DFT results

Formula & Symmetry & System & Theory & Net spin moment of the cell [μB] & Largest spin moment on one atom [μB] \\
\hline
HgK$_4$PAs & R3m & Ge-for-As substitution, 1 of 4 replaced & DFT (PBEsol) & 1 & 0.122 \\